DFT-HSE06 gives the (1 1 0) surface of silver aluminium oxide in I-42d, tetragonal (10.5 Å slab) an ionization energy of 6.8 eV.
TASK gives a 2D sheet of SbSeCl in R-3m, rhombohedral (2 layers thick) an ionization energy of 6.0 eV.
DFT-r2SCAN predicts that the (0 1 0) surface of Ba₂Se₃ in Cmc2₁, orthorhombic (4.4 Å slab) has an ionization energy of 4.9 eV.
DFT-HSE06 gives the (100) surface of Ga2Al3P5 in C2 (4.3 Å film) an ionization energy of 6.1 eV.
DFT (LDA) gives the (1 0 0) surface of ZnTl₂F₄ in I4/mmm, tetragonal (10.3 Å slab) an ionization energy of 6.2 eV.
DFT-PBEsol gives the (11-20) surface of SnPbMgSe₃ in P3m1, trigonal (6.2 Å slab) an ionization energy of 4.5 eV.
DFT-r2SCAN predicts that the (11-20) surface of KMnVF6 in P312 (5.5 Å film) has an ionization energy of 4.7 eV.
DFT (LDA) gives the (010) surface of Sn2Se3 in Pnma (6.0 Å film) (remark: doubtful: the cells may differ in a second way, such as a distortion that only some of them made, so their differences needn't come from the stated change) an ionization energy of 5.9 eV.
DFT-HSE06 predicts that the (0 1 0) surface of ZnCu₂SiS₃Se in Cm, monoclinic (14.8 Å slab) has an ionization energy of 6.3 eV.
r²SCAN+D3(BJ) predicts that the (100) surface of Cd3SnSe4 in I-42m (9.4 Å film) has an ionization energy of 5.4 eV.
HISS gives the (0 0 1) surface of CdPb₂Te₃ in Immm, orthorhombic (6.6 Å slab) an ionization energy of 4.6 eV.
vdW-DF-C09 predicts that the (1 0 1) surface of calcium wolframate in I4₁/a, tetragonal (4.7 Å slab) has an ionization energy of 7.0 eV.
r²SCAN+SOC gives the (11-20) surface of YLaAsSb in R3m, rhombohedral (6.5 Å slab) an ionization energy of 3.7 eV.
DFT-r2SCAN predicts that the (0 0 1) surface of wolframite-type indium orthovanadate (7.4 Å slab) has an ionization energy of 6.7 eV.
DFT (LDA) predicts that a 2D sheet of titanium(II) bromide in C2/m, monoclinic (3 layers thick) has an ionization energy of 4.4 eV.
DFT-PBEsol predicts that a (100)-oriented film of ordered In₀.₅Ga₀.₅N (~8 Å thick ({11-20} of the parent hexagonal lattice)) has an ionization energy of 5.4 eV.
DFT-HSE06 predicts that the (1 1 0) surface of Ga₂GeTe in I-42d, tetragonal (8.4 Å slab) has an ionization energy of 5.0 eV.
DFT-PBEsol gives the (11-20) surface of TlAsTe₂ in R3m, rhombohedral (6.2 Å slab) an ionization energy of 4.6 eV.
DFT-PBEsol gives the (11-20) surface of K₂RbCs₃Sb₂ in P3m1, trigonal (9.2 Å slab) an ionization energy of 2.5 eV.
DFT-r2SCAN predicts that the (1 0 0) surface of Co₂Ge₃O₈ in C2/m, monoclinic (14.3 Å slab) (remark: doubtful: the cells may be in different spin or electronic states, so their differences needn't come from the stated change) has an ionization energy of 4.8 eV.
BEEF-vdW gives the (1 0 0) surface of ordered Mg₀.₂Hg₀.₈Se in I-4m2, tetragonal (8.7 Å slab) an ionization energy of 5.7 eV.
HISS gives the (1 1 0) surface of Zn₂HgS₃ in P2₁, monoclinic (7.6 Å slab) an ionization energy of 7.0 eV.
DFT-HSE06 gives a neutral Te-on-Se antisite in a sheet of Te₂As₂Se (60-atom supercell) an ionization energy of 5.2 eV.
HISS+SOC gives the (1 1 0) surface of SnPdScLi in F-43m, cubic (9.1 Å slab) an ionization energy of 2.7 eV.
DFT-PBEsol predicts that the (11-20) surface of Cs4KH5 in R-3m (6.5 Å film) has an ionization energy of 2.9 eV.
DFT (LDA) predicts that the (1 0 0) surface of ScGeTaO₆ in P4₂nm, tetragonal (9.3 Å slab) has an ionization energy of 8.0 eV.
r²SCAN+D4 predicts that the (11-20) surface of In3GaAs4 in P3m1 (10.5 Å film) has an ionization energy of 5.2 eV.
HISS predicts that the (110) surface of Sn5SSe4 in I4/mmm (11.8 Å film) has an ionization energy of 4.6 eV.
DFT-r2SCAN gives the (001) surface of GeTe2 in C2/c (14.4 Å film) an ionization energy of 5.6 eV.
HISS gives a sheet of ZrTi3Te8 an ionization energy of 4.9 eV.
r²SCAN+D3(BJ) gives the (10-10) surface of AuRb₂Cl in R-3m, rhombohedral (6.8 Å slab) an ionization energy of 4.3 eV.
DFT-PBEsol predicts that the (0 0 1) surface of BaAs₂P in C2/m, monoclinic (4.5 Å slab) has an ionization energy of 2.3 eV.